[SCAN] TiWTe8 [P422] (remark: doubtful: it includes the strain energy of another functional's geometry): E_f = -0.19 eV atom⁻¹
[PBE+U] barium scandium cobalt oxide (Ba2ScCoO5) [No. 74]: E_f = -2.90 eV atom⁻¹